Computed values

With r²SCAN+rVV10, we obtain for wurtzite GaN with 33.3% La on the cation sublattice ((0001) thin film under +2% biaxial strain, one quasirandom Ga32La16N48 supercell, monodomain state) (remark: not checked against measurements; functionals disagree widely) a piezoelectric tensor element e33 of 1.44 C/m2. With DFT (PBEsol), we obtain for Ca and Ti co-doped wurtzite GaN (8.33% and 8.33% of cation sites, respectively) ((0001) thin film under +2% biaxial strain, one quasirandom Ga40Ca4Ti4N48 supercell, monodomain state) (remark: not checked against measurements) a piezoelectric tensor element e33 of 1.47 C/m2, a piezoelectric tensor element e31 of -0.17 C/m2, a piezoelectric tensor element e15 of -0.17 C/m2 and an e31,f piezoelectric coefficient of a substrate-clamped film of -0.70 C/m2. Calculations on Mg and Ta co-doped wurtzite AlN (16.7% and 8.33% of cation sites, respectively) ((0001) thin film under -3% biaxial strain, one quasirandom Al36Mg8Ta4N48 supercell, monodomain state) with DFT (PBEsol) (remark: not checked against measurements) yield a piezoelectric tensor element e33 of 1.19 C/m2, a piezoelectric tensor element e31 of -0.74 C/m2, a piezoelectric tensor element e15 of -0.52 C/m2 and an e31,f piezoelectric coefficient of a substrate-clamped film of -1.15 C/m2. With HSE06 hybrid DFT, we obtain for wurtzite GaN with 25% Y on the cation sublattice (0 GPa, Ga36Y12N48 quasirandom supercell, single configuration, one polar domain) (remark: not checked against measurements) a piezoelectric tensor element e33 of 1.63 C/m2, a piezoelectric tensor element e31 of -0.62 C/m2, a piezoelectric tensor element e15 of -0.33 C/m2 and an e31,f piezoelectric coefficient of a substrate-clamped film of -1.37 C/m2. Calculations on polar orthorhombic (Pca21) HfO2 with Ca on 6.25% of the cation sites and compensating vacancies on 3.12% of the O sites ((001) film at +2% biaxial strain, one quasi-random Hf30Ca2O62 cell, single domain, axis 1 the long one and 3 along the polarization as counted from fluorite) with DFT-LDA (remark: not checked against measurements) yield a piezoelectric tensor element e33 of -1.76 C/m2, a piezoelectric tensor element e31 of -1.84 C/m2, a piezoelectric tensor element e32 of -1.55 C/m2, a piezoelectric tensor element e15 of -0.39 C/m2 and a piezoelectric tensor element e24 of 0.44 C/m2. Calculations on charge-compensated Al/Ce co-doped polar orthorhombic ZrO2 (Pca2_1) with Al on 6.25% and Ce on 3.12% of cation sites and vacancies on 1.56% of O sites (no applied stress, random alloy modelled by one Zr29Al2CeO63 SQS, single-domain, axis convention: 1 the longest axis, 3 parallel to P on the fluorite-referenced branch) with DFT-LDA (remark: not checked against measurements) yield a piezoelectric tensor element e33 of -2.04 C/m2, a piezoelectric tensor element e31 of -0.80 C/m2, a piezoelectric tensor element e32 of -1.80 C/m2, a piezoelectric tensor element e15 of -0.09 C/m2 and a piezoelectric tensor element e24 of 0.88 C/m2. With r2SCAN meta-GGA, we obtain for wurtzite GaN with Hf on 18.8% of the cation sites and compensating vacancies on 6.25% of the cation sites (stress-free, one quasi-random Ga36Hf9N48 cell, single domain) (remark: not checked against measurements; functionals disagree widely) a piezoelectric tensor element e33 of 0.93 C/m2. With DFT-LDA, we obtain for vacancy-compensated Al-doped Pca2₁ HfO2, Al on 12.5% of cation sites and vacancies on 3.12% of O sites (no applied stress, random alloy modelled by one Hf28Al4O62 SQS, single-domain, axis convention: 1 the longest axis, 3 parallel to P on the fluorite-referenced branch) (remark: not checked against measurements; a more distorted form of the stress-free polar phase is lower) a piezoelectric tensor element e33 of -2.09 C/m2, a piezoelectric tensor element e31 of -1.60 C/m2, a piezoelectric tensor element e32 of -1.53 C/m2, a piezoelectric tensor element e15 of -0.08 C/m2 and a piezoelectric tensor element e24 of 0.60 C/m2. With DFT (PBEsol), we obtain for vacancy-compensated Be-doped Pca2₁ ZrO2, Be on 3.12% of cation sites and vacancies on 1.56% of O sites ((111)-oriented film, ε = -2% (biaxial), one Zr31BeO63 special quasirandom structure, monodomain, x1 along the long cell axis, x3 along P referenced to fluorite) (remark: not checked against measurements) a piezoelectric tensor element e33 of -2.33 C/m2, a piezoelectric tensor element e31 of -1.13 C/m2, a piezoelectric tensor element e32 of -1.87 C/m2, a piezoelectric tensor element e15 of -0.10 C/m2 and a piezoelectric tensor element e24 of 0.72 C/m2. With r²SCAN+rVV10, we obtain for vacancy-compensated Mn-doped Pca2₁ ZrO2, Mn on 9.38% of cation sites and vacancies on 4.69% of O sites (no applied stress, random alloy modelled by one Zr29Mn3O61 SQS, single-domain, axis convention: 1 the longest axis, 3 parallel to P on the fluorite-referenced branch) (remark: not checked against measurements; a more distorted form of the stress-free polar phase is lower) a piezoelectric tensor element e33 of -0.62 C/m2, a piezoelectric tensor element e31 of -0.06 C/m2, a piezoelectric tensor element e32 of -1.05 C/m2, a piezoelectric tensor element e15 of 0.21 C/m2 and a piezoelectric tensor element e24 of 0.85 C/m2. Calculations on wurtzite Ga0.75Sc0.25N with 8.33% Lu on the cation sublattice (0 GPa, Ga32Sc12Lu4N48 quasirandom supercell, single configuration, one polar domain) with r²SCAN+rVV10 (remark: not checked against measurements) yield a piezoelectric tensor element e33 of 1.90 C/m2, a piezoelectric tensor element e31 of -0.56 C/m2, a piezoelectric tensor element e15 of -0.27 C/m2 and an e31,f piezoelectric coefficient of a substrate-clamped film of -1.59 C/m2. With DFT-LDA, we obtain for polar orthorhombic (Pca21) HfO2 with Sr on 6.25% of the cation sites and compensating vacancies on 3.12% of the O sites ((001) film at 0% biaxial strain, one quasi-random Hf30Sr2O62 cell, single domain, axis 1 the long one and 3 along the polarization as counted from fluorite) (remark: not checked against measurements) a piezoelectric tensor element e33 of -1.47 C/m2, a piezoelectric tensor element e31 of -1.03 C/m2, a piezoelectric tensor element e32 of -1.55 C/m2, a piezoelectric tensor element e15 of -0.17 C/m2 and a piezoelectric tensor element e24 of 0.54 C/m2. With r²SCAN+rVV10, we obtain for wurtzite Al0.67Sc0.33N in which Be replaces 6.25% of the cations and 2.08% of the N sites are left vacant for charge compensation (0 GPa, Al29Sc16Be3N47 quasirandom supercell, single configuration, one polar domain) (remark: not checked against measurements) a piezoelectric tensor element e33 of 2.56 C/m2, a piezoelectric tensor element e31 of -0.63 C/m2, a piezoelectric tensor element e15 of -0.26 C/m2 and an e31,f piezoelectric coefficient of a substrate-clamped film of -2.14 C/m2. With r²SCAN+rVV10, we obtain for wurtzite AlN with Li on 4.17% of the cation sites and V on 4.17% of the cation sites (stress-free, one quasi-random Al44Li2V2N48 cell, single domain) (remark: not checked against measurements) a piezoelectric tensor element e33 of 1.62 C/m2, a piezoelectric tensor element e31 of -0.57 C/m2, a piezoelectric tensor element e15 of -0.27 C/m2 and an e31,f piezoelectric coefficient of a substrate-clamped film of -1.08 C/m2. With r²SCAN+rVV10, we obtain for wurtzite GaN with 16.7% B on the cation sublattice ((0001) thin film under +3% biaxial strain, one quasirandom Ga40B8N48 supercell, monodomain state) (remark: not checked against measurements) a piezoelectric tensor element e33 of 1.10 C/m2, a piezoelectric tensor element e31 of -0.04 C/m2, a piezoelectric tensor element e15 of -0.02 C/m2 and an e31,f piezoelectric coefficient of a substrate-clamped film of -0.31 C/m2. With r2SCAN meta-GGA, we obtain for wurtzite Al0.67Sc0.33N with 8.33% Y on the cation sublattice ((0001) thin film under 0% biaxial strain, one quasirandom Al28Sc16Y4N48 supercell, monodomain state) (remark: not checked against measurements) a piezoelectric tensor element e33 of 2.51 C/m2, a piezoelectric tensor element e31 of -0.71 C/m2, a piezoelectric tensor element e15 of -0.26 C/m2 and an e31,f piezoelectric coefficient of a substrate-clamped film of -2.35 C/m2.